First-principles data

Task: estimate the DFT-LDA result for Mo₂PtRh (I4/mmm, #139).
Answer: mean density of states in a window of roughly ±0.2 eV centred on E_F 0.727 states/eV per atom and Fermi-surface average of v_F 5.048 10⁵ m/s

Task: estimate the r2SCAN meta-GGA result for TaS (tantalum monosulfide) (Cm, #8).
Answer: mean density of states in a window of roughly ±0.2 eV centred on E_F 0.175 states/eV per atom and Fermi-surface average of v_F 2.795 10⁵ m/s

Q: What does DFT-LDA give for Ca2Co2BSi (Immm) (-1% biaxial strain in the (100) plane)?
A: The mean density of states in a window of roughly ±0.2 eV centred on E_F is 0.475 states/eV per atom, the strain energy per atom is 1.582 meV atom⁻¹ and the half-trace of the in-plane stress tensor (compression negative) is -1.530 GPa.

Q: What does rSCAN give for Mo₂VRh (P4/mmm, #123) (cell parameters taken from Ta₂VRh)?
A: The mean density of states in a window of roughly ±0.2 eV centred on E_F is 1.118 states/eV per atom and the Fermi-surface average of v_F is 2.923 10⁵ m/s.

Task: estimate the DFT (PBEsol) result for TiNbV₄ (F-43m, #216).
Answer: mean density of states in a window of roughly ±0.2 eV centred on E_F 1.800 states/eV per atom, Voigt–Reuss–Hill shear modulus 20.11 GPa, polycrystalline Young's modulus (Hill) 58.17 GPa, elastic tensor component C11 205.0 GPa, elastic tensor component C12 166.5 GPa and elastic tensor component C44 20.71 GPa

Task: estimate the MVS result for PtBiTe (Pmn21).
Answer: mean density of states in a window of roughly ±0.2 eV centred on E_F 0.520 states/eV per atom

Q: What does DFT (PBEsol) give for PtCuS₂ (Pmna, #53)?
A: The mean density of states in a window of roughly ±0.2 eV centred on E_F is 0.298 states/eV per atom, the Voigt–Reuss–Hill shear modulus is 21.31 GPa, the polycrystalline Young's modulus (Hill) is 60.01 GPa, the Poisson's ratio (Hill) is 0.408, the polycrystalline longitudinal elastic wave velocity v_l is 4.281 km/s and the polycrystalline shear wave velocity is 1.687 km/s.

Q: What does DFT (PBEsol) give for Ni₂Al (I4/mmm, #139)?
A: The mean density of states in a window of roughly ±0.2 eV centred on E_F is 0.656 states/eV per atom, the Fermi-surface average of v_F is 3.732 10⁵ m/s, the free-carrier plasma energy averaged over all directions is 5.611 eV, the Drude plasma frequency for light polarized in the basal plane is 5.487 eV, the Drude plasma frequency for light polarized along c is 5.853 eV and the orientation-averaged ρλ product is 7.340 10⁻¹⁶ Ω m².

Q: What does r2SCAN+rVV10 give for TiIrCoAl (F-43m) (at 4 GPa)?
A: The mean density of states in a window of roughly ±0.2 eV centred on E_F is 0.265 states/eV per atom, the Fermi-surface average of v_F is 4.613 10⁵ m/s, the spin polarization near the Fermi level is 99.95 % and the largest local spin magnetic moment μ_spin is 1.252 μ_B.

Q: What does r2SCAN meta-GGA give for HfZrMo4 (F-43m)?
A: The mean density of states in a window of roughly ±0.2 eV centred on E_F is 0.503 states/eV per atom.

Task: estimate the rVV10 result for Ta₂PtAl₃ (R-3m, #166).
Answer: mean density of states in a window of roughly ±0.2 eV centred on E_F 0.449 states/eV per atom

Q: What does WC give for NbRu2RhAl2 (P4mm)?
A: The mean density of states in a window of roughly ±0.2 eV centred on E_F is 0.495 states/eV per atom.